First-principles data

formula & space group & method & remark & result \\
\hline
rubidium chlorate (RbClO₃) & R3m, rhombohedral & r2SCAN meta-GGA & - & mean Bader charge (Rb) 0.90 e; mean Bader charge (Cl) 2.15 e; mean Bader charge (O) -1.02 e \\
GaK₄Br₇ & C2, monoclinic & r2SCAN+rVV10 & - & mean Bader basin volume (K) 22.3 Å³; mean Bader basin volume (Ga) 12.2 Å³; mean Bader basin volume (Br) 42.1 Å³ \\
In₆LaBa & Pmm2, orthorhombic & r2SCAN meta-GGA & - & electrons per atom (filled shells, Ba 5p) 5.9; band centre from the Fermi level (filled shells, Ba 5p) -13.74 eV; electrons per atom (filled shells, La 5d) 2.2; band centre from the Fermi level (filled shells, La 5d) -1.84 eV; electrons per atom (filled shells, La 4f) 0.1; band centre from the Fermi level (filled shells, La 4f) -1.07 eV \\
ordered Cs₀.₅K₀.₅LiTe & P4mm, tetragonal & r2SCAN+rVV10 shifted to the HSE06 gap & - & refractive index at 589 nm (across c) 2.24; refractive index at 589 nm (along c) 2.25 \\
Li3BaTcN3 & R-3 & r2SCAN meta-GGA & - & volume 12.8 Å³/atom \\
Cu₂Sc₅Sb & I4/mcm, tetragonal & r2SCAN meta-GGA & - & wavelength (dip in reflectance) 440 nm; reflectance (dip in reflectance) 32 % \\
Sn₂ZrSe₄ & Pbam, orthorhombic & r2SCAN+rVV10 & - & mean Bader basin volume (Zr) 13.6 Å³; mean Bader basin volume (Sn) 27.3 Å³; mean Bader basin volume (Se) 32.7 Å³ \\
ZnCo₃Mg₂ & R3̄m, rhombohedral & r2SCAN meta-GGA & - & resistivity times mean free path along worst axis 14.5 ×10⁻¹⁶ Ω m²; spin polarisation of current 55 % \\
AgCuPd₂ & P4/mmm, tetragonal & r2SCAN meta-GGA & metallic, and in good metals electrons carry most of the heat & bulk over shear modulus 3.22; longitudinal sound speed 4.49 km/s; transverse sound speed 2.10 km/s; mean sound speed 2.37 km/s; Debye temperature 288 K; minimum lattice thermal conductivity 0.81 W/(m K) \\
LaLi₃I₆ & C2, monoclinic & r2SCAN+rVV10 shifted to the HSE06 gap & - & refractive index at 589 nm (perpendicular to the ab plane) 2.09; refractive index at 589 nm (along a) 2.11; refractive index at 589 nm (along b) 2.12 \\
Al₂Rh₃Sc & P4/mmm, tetragonal & r2SCAN meta-GGA & - & mean interband ε2 from 800 to 2500 nm 33 \\
CuRu₂MgY₄ & R3̄m, rhombohedral & r2SCAN meta-GGA & metallic, and in good metals electrons carry most of the heat & bulk over shear modulus 2.84; longitudinal sound speed 4.48 km/s; transverse sound speed 2.19 km/s; mean sound speed 2.46 km/s; Debye temperature 265 K; minimum lattice thermal conductivity 0.64 W/(m K) \\
Ga₃Sr₃SbSi₂O₁₄ & P321, trigonal & r2SCAN meta-GGA & - & distance to the next valence band 0.00 eV \\
RbGeCl₂F & P2₁/m, monoclinic & r2SCAN+rVV10 & - & hole mass (at 15° from the normal to the bc plane) 1.9 m_e; hole mass (along b) 4.4 m_e; hole mass (at 15° from c) 5.7 m_e \\
In₂Tl₃Br₆ & C2/m, monoclinic & r2SCAN+rVV10 & - & absorption of a small sphere in water (400 to 700 nm) 4.1 μm²/μm³; absorption of a small sphere in water (700 to 1350 nm) 0.98 μm²/μm³ \\
NaTbGeO4 & Pnma & r2SCAN meta-GGA & - & electrons per atom (filled shells, O 2p) 5.0; band centre from the valence band top (filled shells, O 2p) -1.61 eV \\